First-principles data

TaTiCu3Ga (space group Amm2) was studied in PET-OMat-S (machine-learned potential), where its enthalpy of mixing ΔH$_{mix}$ from the Cmmm end members Ti$_2$Cu$_3$Ga and Ta$_2$Cu$_3$Ga equals 13.82 meV per atom.